With SevenNet-0 (machine-learned potential), we obtain for KCsI2O6 in Pm (remark: doubtful: the cell and its end members may not have kept one structure) a CsIO3–KIO3 mixing energy (Pmn21 endmembers as reference) of 6.447 meV/atom.